Within hybrid DFT (HSE06), wurtzite-structure GaN containing 12.5 at.% magnesium and 4.17 at.% tungsten relative to total cations (single-domain, fully relaxed Ga40Mg6W2N48 supercell, one special quasi-random structure) (remark: not checked against measurements) is found to have a piezoelectric constant e33 of 0.89 C/m², a piezoelectric constant e31 of -0.39 C/m², a piezoelectric constant e15 of -0.24 C/m² and an e31,f of -0.65 C/m². Within rev-vdW-DF2, gaseous Er(C9H15O2)3(bipy) (C9H15O2 has SMILES CC(C)C(=O)C=C([O-])C(C)C) (from the P-1 crystal, 4 f.u. per primitive cell) is found to have a permanent electric dipole moment (μ) of 5.98 D, a ⟨Er–O⟩ of 2.286 angstrom and a ⟨Er–N⟩ of 2.542 angstrom. Within DFT (r2SCAN), a Pd interstitial defect (Pd_i) in hexagonal GeO2 (in the lowest-energy configuration along its migration path) (remark: a rival form or path lies close; not checked against measurements) is found to have an algebraically smallest eigenvalue of Pij, the elastic dipole tensor, in the 0 charge state (positive if the crystal expands) of 2.6 eV, a median of the three elastic dipole tensor eigenvalues for the defect with charge 0 (positive when the crystal tends to expand) of 5.1 eV and a largest eigenvalue of the defect force-dipole tensor at charge 0 (positive when the defect expands the lattice) of 8.6 eV. Within B3LYP-D4/C-PCM, the aqueous cleavage of the Ti-N bond of Ti(OH)3-NHTi(OH)3 (a cluster model of the oxidised surface of a nitride of Ti) by HBr (3 further explicit waters, etchant at 1 mol/L, its parts already together, a path on which the metal first binds the new group) (remark: this method missed its lab check; rough, as its top isn't a saddle; the metal has fewer neighbors than in many solids, so may react far more easily than its film; the metal may hold too few waters; ωB97M-V's barriers on metals are below measured ones; forms with a further bridge, which can be much lower, were left out) is found to have a G(top) − G(bottom) at 25 °C for the two points that set the ωB97M-V barrier of 23.5 kJ mol⁻¹. Within rev-vdW-DF2, CH3O adsorbed on CO-precovered Mo(110) with 7.1 CO per nm² (A = 1.12 nm²) (remark: this method missed its lab check on clean surfaces) is found to have a formation energy w.r.t. CH4(g) + H2O(g) + H2(g) of -0.52 eV and a ΔΔE_ads vs. clean surface (positive = weaker binding) of 0.01 eV. Within DFT (r2SCAN), an O atom (bonded to 2 In and 2 Ga; 2.87 Å from the defect) at an O vacancy with one H 2.6 Å away (charge -1; as H on metal; the missing O was bonded to 2 In and 1 Ga; the metals nearest to the vacant site are Ga at 1.6 Å, In at 1.9 Å, In at 2.0 Å, Ga at 3.6 Å and In at 3.7 Å) in amorphous In-Ga oxide (In:Ga = 1:1) (remark: not checked against measurements; a learned potential made the glass; metals trap two of the electrons, and in HSE06 such forms are almost never as stable as charge +1; without the cell's charged background, about 0.2 eV higher per unit of positive charge; with the core hole its sign may differ) is found to have an initial-state ΔBE(O 1s) vs. the O mean in the defect-free film of -0.30 eV and a change in the atom's initial-state O 1s binding energy on introducing the defect of -0.10 eV. Within hybrid DFT (HSE06), an As vacancy near the interface of Al2O3 on cation-terminated In0.5Ga0.5As(001) (2.0 Å into the In0.5Ga0.5As from interface 1, the upper cation-terminated (001) face of In0.5Ga0.5As against Al2O3) (remark: one site in one model; one charge is only metastable; includes a wider rearrangement of the stack; this method missed its lab check) is found to have an ε(+3/+1) − E_VBM, In0.5Ga0.5As of -0.44 eV, an ε(+2/+1) − E_VBM, In0.5Ga0.5As of -1.09 eV, an ε(+1/0) − E_VBM, In0.5Ga0.5As of 0.71 eV, an ε(+1/-1) − E_VBM, In0.5Ga0.5As of 0.63 eV, an ε(0/-1) − E_VBM, In0.5Ga0.5As of 0.55 eV and an ε(-1/-2) − E_VBM, In0.5Ga0.5As of 1.93 eV. A Se dopant on an O site (Se_O) in YAG (Y3Al5O12) was studied in G0W0@r2SCAN + r2SCAN relaxation energies (remark: an unsure finite-size correction; the host's gap may be too narrow; not converged with the cell's size; not checked against measurements), where its (4+/2+) level relative to the valence band maximum equals 2.17 eV. Within optB88-vdW//rev-vdW-DF2, N2 on chd-precovered Ru(0001) (1.9 chd/nm²) (1.59 nm² cell, chd: 1,3-cyclohexadiene) (remark: the same calculation in rev-vdW-DF2 missed its lab check on clean surfaces; the clean surface's cell may differ in width) is found to have a ΔΔE_ads vs. clean surface (positive = weaker binding) of -0.13 eV. Within DFT (r2SCAN), a Zn atom (bonded to 4 O; 3.40 Å from the defect) at interstitial H (charge -1; as a hydroxyl; nearest metals Ga at 2.5 Å, Zn at 2.6 Å, Zn at 2.6 Å, Zn at 2.9 Å and Ga at 2.9 Å) in amorphous In-Ga-Zn oxide (In:Ga:Zn = 1:1:4) (remark: not checked against measurements; a learned potential made the glass; it may ionize in a larger cell; metals trap two of the electrons, and in HSE06 such forms are almost never as stable as charge +1; without the cell's charged background, about 0.2 eV higher per unit of positive charge; with the core hole its sign may differ) is found to have an initial-state ΔBE(Zn 1s) vs. the Zn mean in the defect-free film of -0.08 eV and a change in the atom's initial-state Zn 1s binding energy on introducing the defect of -0.04 eV. Within LAK on r2SCAN geometries, an O atom (bonded to 1 In and 3 Zn; 3.26 Å from the defect) at an O vacancy with one H 2.3 Å away (charge -1; as H on metal; the missing O was bonded to 1 In and 2 Zn; the metals nearest to the vacant site are Zn at 1.5 Å, Zn at 1.6 Å, In at 1.8 Å, In at 3.0 Å and In at 3.7 Å) in amorphous oxide of In and Zn in the atomic ratio 5:1 (remark: such values missed their lab check; a learned potential made the glass; it may ionize in a larger cell; metals trap two of the electrons, and in HSE06 such forms are almost never as stable as charge +1) is found to have a NQCC C_Q for ¹⁷O of 3.01 MHz. gaseous Mg(OH)(OiPr) (name: hydroxo(isopropoxo)magnesium) was studied in binary-encounter-Bethe (BEB) theory on G0W0 levels//ωB97X-D3(BJ) (remark: not checked against measurements), where its electron energy at the peak of the ionisation cross section equals 76 eV. A surface O atom (bonded to Zn and Ga, and to Hf of the adsorbate; 0.5 Å below the adsorbate-free surface's top heavy atom) beside reacted Hf(NEtMe)4 (turned into C12H33HfN4 (with H from the slab, on Ga and O)) on amorphous InGaZnO4 surface at a coverage of 6.9 OH per nm² (adsorption density 0.43 nm⁻²) was studied in r2SCAN+rVV10 (remark: one small patch, and a learned potential made the glass; the surface is metastable, as it has a lower form; other products may be lower), where its bonded O–Zn distance equals 1.87 angstrom, its bonded O–Ga distance equals 1.94 angstrom and its distance from surface O to the bonded Hf atom of the adsorbate equals 2.09 angstrom. Ir_Si in TiSi(210) (top surface layer, Si/Ti-terminated) (lattice parameters b < c < a) was studied in BEEF-vdW on rescaled rev-vdW-DF2 geometries (remark: the same calculation in rev-vdW-DF2 missed its lab check on pure metals), where its reaction energy ΔE for host + Ir(s) → Ir-substituted host + Si(s) equals 0.94 eV and its segregation energy relative to the equivalent site 5.0 Å below the surface (negative if this site is favored) equals 0.09 eV. Within LAK with a full core hole on r2SCAN geometries, an O atom (neighbours Zn at 1.83 Å (which has 3 O), Zn at 1.96 Å (4 O), Zn at 2.02 Å (4 O), In at 2.40 Å (6 O); 2.82 Å from the defect) at an O vacancy (charge +2; the missing O was bonded to 1 Ga and 3 Zn; nearest metals Zn at 2.2 Å, Ga at 2.2 Å, Zn at 2.2 Å, Zn at 2.6 Å and Ga at 3.2 Å) in amorphous InGaZnO_x (In/Ga/Zn molar ratio 2/1/3) (remark: such values missed their lab check; a learned potential made the glass; includes a lasting rearrangement of the glass) is found to have an E_onset(with defect) − E_onset(without defect) for the same atom's O K-edge absorption of -0.14 eV and an O K-edge absorption centroid shift relative to the same atom without the defect of 0.03 eV. Within RPBE on rescaled rev-vdW-DF2 geometries, Mg substituting for one Ni atom in the outermost layer of the ferromagnetic Ni(111) surface (remark: the same calculation in rev-vdW-DF2 missed its lab check on pure metals) is found to have a formation energy of substitutional Mg on the Ni site, referenced to solid Mg and ferromagnetic solid Ni of -0.77 eV and a segregation energy relative to the equivalent site 4.0 Å below the surface (negative if this site is favored) of -0.70 eV.